| crystal | symmetry | system | functional | remark | result |
|---|---|---|---|---|---|
| AlC2HfTa2 | P63/mmc, hexagonal | - | r2SCAN+SOC | - | D(E) averaged from about 0.4 eV below to about 0.4 eV above EF 0.258 states/eV per atom |
| L12-ordered Au3Cu | - | Rh dopant on an Au site (Rh_Au), 1-in-24 replacement | HISS | - | D(E) averaged from about 0.4 eV below to about 0.4 eV above EF 0.201 states/eV per atom |
| Au2Nb3 | I4/mmm, tetragonal | W dopant on a Nb site (W_Nb) (next to 2 Au and 12 Nb), with 16.7% tungsten | hybrid DFT (HSE06) | - | D(E) averaged from about 0.4 eV below to about 0.4 eV above EF 0.461 states/eV per atom |
| AsBa4 | I4/m, tetragonal | neutral vacant As site (Va_As), supercell of 25 atoms | WC | - | D(E) averaged from about 0.4 eV below to about 0.4 eV above EF 0.985 states/eV per atom |
| ordered Ge0.5SiSn0.5C | P63mc, hexagonal | - | DFT (r2SCAN) | doubtful | D(E) averaged from about 0.4 eV below to about 0.4 eV above EF 0.109 states/eV per atom |
| Al3AuLa2Pd4 | P-4m2, tetragonal | neutral Au on the Al site (Au_Al) (5-fold site), supercell of 40 atoms | hybrid DFT (HSE06) | - | D(E) averaged from about 0.4 eV below to about 0.4 eV above EF 0.483 states/eV per atom |
| GaIn2Mg7 | P3m1, trigonal | - | BEEF-vdW | - | D(E) averaged from about 0.4 eV below to about 0.4 eV above EF 0.368 states/eV per atom |
| O4TaTi | P2/c, monoclinic | - | OFR2 | - | D(E) averaged from about 0.4 eV below to about 0.4 eV above EF 0.321 states/eV per atom; spin polarization near EF 84.06 %; highest spin moment of any atom 0.792 Bohr magnetons |